When Ti atom migration along the coincidence-matched Rh(111)/TiN(111) heterointerface with N-terminated TiN (16:13 lattice match, 13.9° rotation, strains of -0.4% and -0.4% in TiN) is calculated with RPBE (remark: the same calculation in r2SCAN missed its lab check; an idealized interface), the migration barrier of the pair of substitutional Ti and a vacancy on Rh sites (along [-101]) is 1.79 eV and the migration barrier of the pair of substitutional Ti and a vacancy on Rh sites (along [1-21]) is 1.79 eV.